Computed values

We ran r2SCAN ΔSCF on r2SCAN+rVV10 geometries on a surface Al atom (bonded to 6 Ni and 4 Al, and to S of the adsorbate; level with the adsorbate-free surface's top heavy atom; one of 2 alike) beside adsorbed atomic S on bare NiAl(110) (coverage 1.08 per nm²) (remark: its lab check passed, but had no case like this) and found that its XPS chemical shift of Al 2p3/2 from the substrate component is 0.35 eV, its Al 2p3/2 core-level shift excluding final-state screening, relative to the same line of the substrate is 0.52 eV and its Al 2p3/2 final-state shift vs. the substrate line is -0.17 eV.
We ran PBEsol ΔSCF on r2SCAN+rVV10 geometries on a surface Al atom (bonded to 5 O; 1.4 Å below the adsorbate-free surface's top heavy atom) beside intact adsorbed PF5 on hydroxylated α-Al2O3 (0001) facet with bridge-bonded OH at a surface concentration of 15.3/nm² (0.73 nm⁻² coverage) (remark: its lab check passed, but had no case like this; at best metastable, as a reacted form is lower; a bond of the surface opens) and found that its XPS chemical shift of Al 2p3/2 from the substrate component is 0.55 eV.
We ran HSE06 ΔSCF on r2SCAN+rVV10 geometries on a surface Al atom (bonded to 3 N, and to Cl of the adsorbate; 1.8 Å below the adsorbate-free surface's top heavy atom) beside reacted AlCl3 (split into AlCl2 (on Al and F) and Cl (on Al)) on AlN(0001), with three F for every four top Al atoms (coverage 1.00 per nm²) (remark: its lab check passed, but had no case like this; the slab has an unscreened polarization field; the slab's own field lowers the top's lines by roughly 0.55 eV against the substrate's; other products may be lower) and found that its XPS chemical shift of Al 2p3/2 from the substrate component is 0.35 eV.
We ran r2SCAN ΔSCF on r2SCAN+rVV10 geometries on an Al atom (bonded to 3 C, and to N of the surface) of intact adsorbed AlEt3 on clean TiN(100) (0.86 nm⁻² coverage) (remark: not checked against measurements; the hole is probably overscreened in this small cell) and found that its core-level Al 2p3/2 binding-energy shift (relative to Al bonded to 3 C in gaseous AlEt3, after adding the adsorbate-free surface's work function) is -2.77 eV and its final-state (screening) part of the Al 2p3/2 shift (relative to Al bonded to 3 C in gaseous AlEt3, after adding the adsorbate-free surface's work function) is -2.25 eV.